Computed values

DFT (PBEsol) gives a neutral Mo vacancy in WMo3 [R-3m] (32-atom cell) a DOS within ~0.4 eV of EF of 0.581 states/eV per atom.